compound  system  method  remark  length of the new Si-H bond in the product [Å]
(100)-(2×1) Si0.5Ge0.5 with one F on each dimer atom  etch step (*Ge)(*GeF)(*Si)SiF + H(g) → (*Ge)(*Si)SiHF + *GeF• (H• breaking the Si-Ge dimer bond, from the Si side), four-coordinate silicon site, initial bond distances 1.59 Å to fluorine, 2.36 Å to silicon, 2.39 and 2.47 Å to germanium, 1.22 nm² cell  r²SCAN+rVV10  one random arrangement of the alloy  1.48
Si(111) with every top Si atom bearing a single H  etch step (*Si)GeHF2 → *SiH + GeF2(g) (GeF2 leaving), 1.15 nm² surface cell  r²SCAN+rVV10  -  1.50